Calculated properties

- Rb₂SiAs₂ in #72: HSE06 + spin-orbit coupling a-axis Seebeck coefficient α_a (undoped, T = 900 K) -678 uV/K, S_b (undoped, 900 K) 219 uV/K, undoped c-axis Seebeck coefficient at 900 K -109 uV/K
- RbGeIO6 in P312: DFT-r2SCAN static ε_r 6.9
- RuGa₃ in #136: r2SCAN + spin-orbit coupling (remark: The undoped crystal's own electrons and holes change the coefficient by 10 μV/K or more up to 10¹⁸ per cm³ at 600 K and up to 10¹⁹ at 900 K, and the second set's often at heavier doping and lower temperature too. Those values hang on the gap, and on giving electrons and holes the same relaxation time. HSE06 gives these bands a gap of 0.80 eV) a-axis Seebeck coefficient α_a (undoped, T = 300 K) 441 uV/K, a-axis Seebeck coefficient α_a (undoped, T = 600 K) 292 uV/K, a-axis Seebeck coefficient α_a (undoped, T = 900 K) 229 uV/K, undoped c-axis Seebeck coefficient at 300 K 454 uV/K, undoped c-axis Seebeck coefficient at 600 K 335 uV/K, undoped c-axis Seebeck coefficient at 900 K 246 uV/K
- HT-TiPtGe in Pnma: r2SCAN + spin-orbit coupling (remark: The undoped crystal's own electrons and holes change the coefficient by 10 μV/K or more up to 10²⁰ per cm³ at 300 K, up to 10²¹ at 600 K and up to 10²¹ at 900 K, and the second set's often at heavier doping and lower temperature too. Those values hang on the overlap, and on giving electrons and holes the same relaxation time. HSE06 gives these bands no gap) S (undoped, 300 K) 25 uV/K, S (undoped, 600 K) 13 uV/K, S (undoped, 900 K) 12 uV/K
- CdSnSbAs in #24: r2SCAN+rVV10 (remark: without LO-TO splitting) highest optical phonon frequency at Γ 211 cm^-1
- Sc₂SeS₂ in #71: DFT-r2SCAN RMS atomic displacement (S, a axis, 298 K) 0.086 angstrom, √⟨u_b²⟩ of S at 298 K 0.073 angstrom, r.m.s. amplitude of thermal vibration of S along the c-axis at T = 298 K 0.096 angstrom
- scandium orthoaluminate (ScAlO₃) in #11, T = 300 K: DFT-r2SCAN wavenumber below which modes carry 50% of the heat in a polycrystal with 100 nm grains 151 cm^-1, wavenumber below which modes carry 90% of the heat in a polycrystal with 100 nm grains 344 cm^-1
- MgNi₂O₃ in #164: r2SCAN+U root-mean-square displacement of Mg along one axis at 298 K 0.064 angstrom, root-mean-square displacement of Ni along one axis at 298 K 0.059 angstrom, root-mean-square displacement of O along one axis at 298 K 0.066 angstrom
- Y₃MoO₆ in #148: r2SCAN+U root-mean-square displacement of Y along one axis at 0 K 0.034 angstrom, root-mean-square displacement of Mo along one axis at 0 K 0.032 angstrom, root-mean-square displacement of O along one axis at 0 K 0.055 angstrom
- Ta4N5 in I4/m: DFT-r2SCAN mean linear thermal expansivity at 1000 K 7.1 ppm/°C, mean linear thermal expansivity at 1300 K 7.2 ppm/°C
- monoclinic rubidium tantalate: DFT-r2SCAN NN Ta–O separation 1.81 angstrom, NN Rb–O separation 2.68 angstrom
- SrSnVO₅ in #15: DFT-HSE06 high-frequency dielectric constant ε_∞ 3.80, optical index n 1.95, refractive index anisotropy (Δn) 0.121, normal-incidence reflectivity from ε_∞ 0.104, α_e 12.7 Å³ per formula unit